crystal	space group	functional	remark	result
ScNi5	P6/mmm	DFT-LDA	doubtful: the smearing may have much effect on the result	electronic density of states near the Fermi level (within about 0.2 eV) 1.242 states/eV per atom; highest spin moment of any atom 0.000 Bohr magnetons
Ir7In	Fm-3m	DFT-LDA	doubtful	electronic density of states near the Fermi level (within about 0.2 eV) 0.781 states/eV per atom